Compound & System & Theory & Remark & Result \\
\hline
substitutional Ru (for Ni) at the NiAl(110)‖Ta(110) coincidence interface with bcc Ta & 1 solute per 0.70 nm², 2:3 surface unit cell match, twist angle 0°, Ta strain 0.1% and 0.1% & RPBE & not checked against measurements; an idealized interface, with no sites tried inside the Ta & solute binding energy at the most stable site relative to a substitutional site in bulk NiAl, negative if bound -0.15 eV \\
Mn substituting for Al at the coincidence interface of NiAl(110) with Si-terminated 3C-SiC(111) & substituting on the most compressed Al site, one solute atom per 1.16 nm², matched at 10:14 surface cells, rotated by 10.9°, SiC strained by 1.4% and -0.6% & r2SCAN & not checked against measurements; an idealized interface, with no sites tried inside the SiC & segregation energy relative to a substitutional site in bulk NiAl (negative = favorable segregation) 0.05 eV \\
Ti substituting for Ni at the coincidence interface of NiAl(110) with Ru(0001) & one solute atom per 0.93 nm², matched at 8:15 surface cells, rotated by 30°, Ru strained by -0.2% and -2.2% & PBEsol & not checked against measurements; an idealized interface, with no sites tried inside the Ru & solute binding energy at the most stable site relative to a substitutional site in bulk NiAl, negative if bound -1.85 eV \\
manganese on Al sites in the NiAl(110) / Ta-terminated WC-type TaN(0001) coincidence interface & one impurity atom per 1.51 nm², near-coincidence match of 13:20 surface cells, in-plane rotation 16.1°, misfit accommodated by straining TaN 1.5% and -0.6% & PBEsol & not checked against measurements; an idealized interface, with no sites tried inside the TaN & solute binding energy at the most stable site relative to a substitutional site in bulk NiAl, negative if bound -0.44 eV \\
Ta substituting for Al at the coincidence interface of NiAl(110) with O-terminated α-quartz SiO2(0001) & substituting on the most compressed Al site, one solute atom per 1.74 nm², matched at 15:8 surface cells, rotated by 30°, SiO2 strained by 2.9% and 0.8% & r2SCAN & not checked against measurements; an idealized interface, with no sites tried inside the SiO2; the partner has distorted & segregation energy relative to a substitutional site in bulk NiAl (negative = favorable segregation) -0.03 eV \\
Zn-for-Ni substitution at the Σ9 (221)[1$\bar{1}$0] STGB of CsCl-type NiAl & solute on the Ni site 2.8 Å away from the interface plane, boundary area of 0.74 nm² per solute atom & r2SCAN & not checked against measurements & segregation energy relative to a substitutional site in bulk NiAl (negative = favorable segregation) -0.42 eV \\